Simulation summary

tetragonal V<sub>4</sub>CrFe in P4/mmm ((001)-plane biaxial strain: -1%) was studied in HSE06, where its density of states N(E) averaged over approximately E<sub>F</sub> ± 0.2 eV equals 0.415 states/eV per atom, its E<sub>strain</sub> equals 3.765 meV atom⁻¹ and its mean in-plane stress σ<sub>∥</sub> (positive = tensile) equals -5.100 GPa.